Computed values

At the r2SCAN+rVV10 level, the reaction [C2H5O]* + Hf(NEtMe)4 → NEtMe* + [C2H5O]Hf(NEtMe)3 (Hf(NEtMe)4 = tetrakis(ethylmethylamido)hafnium) at a full inhibitor layer of ethanol (bound by EtOH + OH* → C2H5O* + H2O; 5.9 per nm²), less one molecule per cell, on amorphous HfO2 film surface with an areal OH density of 6.7/nm² (slab cell with a surface area of 1.19 nm²) (remark: not checked against measurements; one patch of a glass that a learned potential made) shows an adsorbed-product state energy with respect to the isolated reactants of -0.44 eV.

At the optB88-vdW//r2SCAN+rVV10 level, the reaction MoO2Cl2 → MoOCl2* + O* on Cu(100), with half a layer of Cl in fourfold hollows (c(2×2)) (1.01 nm² cell) (remark: not checked against measurements) shows an adsorbed-product state energy with respect to the isolated reactants of 1.56 eV.

At the RPBE//r2SCAN+rVV10 level, the reaction Ru(tmm)(CO)3 → C7H5O3Ru* + H* (by C-H scission, on the surface's metal atoms; Ru(tmm)(CO)3 = tricarbonyl(trimethylenemethane)ruthenium) on (110) face of tungsten with a half monolayer of atomic oxygen adsorbed in threefold hollow positions (2×1 periodicity) (slab cell with a surface area of 1.13 nm²) (remark: not checked against measurements) shows an adsorbed-product state energy with respect to the isolated reactants of 1.03 eV.

According to HSE06-D3(BJ)//r2SCAN+rVV10, the reaction O-H* + MoCl5 → O-MoCl4* + HCl at a full inhibitor layer of benzoic acid (bound by PhCOOH + OH* → C7H5O2* + H2O; 3.4 per nm²) on amorphous SiO2 film surface with an areal OH density of 4.1/nm² (slab cell with a surface area of 1.45 nm²) (remark: not checked against measurements; one patch of a glass that a learned potential made; the slab has a lower form) has an adsorbed-product state energy with respect to the isolated reactants of 0.52 eV and a net reaction energy with reactants and products at infinite separation of 0.92 eV.